Calculated properties

| crystal | system | functional | remark | result |
|---|---|---|---|---|
| amorphous LaAlO3 | reaction La-O + H2 → La-H + H-O of one molecule with one La-O bond, at one 2.5 Å bond picked as typical, with the attacked La bonded to 8 O, and the leaving O to 1 Al and 3 La at angles of 92°, 98° and 104° to the bond, in the product | r²SCAN+rVV10 | a learned potential made the glass; other bonds change too | Bader effective charge of the La being attacked 2.11 e; atoms-in-molecules (AIM) net charge of the leaving oxygen -1.47 e; QTAIM charge of the molecule's attacking H atom -0.66 e; AIM charge on the hydrogen atom being transferred 0.61 e |
| La₂Hf₂O₇ in the amorphous state | reaction La-O + HF → La-F + H-O of one molecule with one La-O bond, one 2.58 Å bond taken as typical, La (attacked, 9 O neighbours) and O (leaving, 2 Hf and 2 La neighbours at 92°, 98° and 140° to the bond), once reacted | r²SCAN+rVV10 | a learned potential made the glass; other bonds change too; the molecule falls apart with no barrier; the attacked bond doesn't fully break | Bader effective charge of the La being attacked 2.23 e; atoms-in-molecules (AIM) net charge of the leaving oxygen -1.37 e; net Bader charge on the reacting molecule's F -0.80 e; AIM charge on the hydrogen atom being transferred 0.63 e |